Simulation summary

According to r2SCAN ΔSCF, a Sn–C defect pair (Sn_{Si}–C_{i}) in diamond cubic Si [No. 227] (charge 0, atom: Sn with 4 Si at 2.55 to 2.67 Å, part of the defect) (remark: such values missed their lab check, which had only other elements; one k-point can split like atoms by about 0.3 eV) has a core-level Sn 3d binding-energy shift (relative to Sn on Si's site at charge 0) of 0.21 eV, an initial-state part of the Sn 3d shift (relative to Sn on Si's site at charge 0) of 0.25 eV and a final-state (screening) part of the Sn 3d shift (relative to Sn on Si's site at charge 0) of -0.04 eV.
At the HSE06 on r2SCAN geometries level, GaAs (F-43m) with Ge on 3.7% of the As sites (8.1×10²⁰ cm⁻³) (periodic array of neutral dopants, at the undoped r2SCAN lattice, no spin-orbit coupling) (remark: not checked against measurements) shows a band velocity relative to the undoped band's (corrected for the array's band folding, at the Fermi surface) of 1.02, a spectral weight kept by the unfolded band (at the Fermi surface) of 86 %, a share of the band on Ge (at the Fermi surface) of 9.3 % and a share of the band on the replaced atom before doping (at the Fermi surface) of 2.7 %.
According to PBE0-D3(BJ)//ωB97X-D3(BJ), e + GaO2 → O + GaO+ + 2e (dissociative ionization, gas phase) (remark: not checked against measurements) has a thermochemical threshold energy at 0 K of 12.80 eV.
At the r²SCAN level, a Ga atom (bonded to 4 O; 2.38 Å from the defect) at interstitial H (charge -1; as a hydroxyl; nearest metals Ga at 2.4 Å, In at 2.5 Å, Zn at 2.7 Å, In at 2.9 Å and In at 3.0 Å) in low-density a-InGaZnO4 (ρ = 4.75 g/cm³) (remark: such values missed their lab check; a learned potential made the glass; metals trap two of the electrons, and in HSE06 such forms are almost never as stable as charge +1; the sign means little, as η is near 1) shows a quadrupole coupling C_Q of ⁷¹Ga of 19.6 MHz and a field-gradient asymmetry η of 0.93.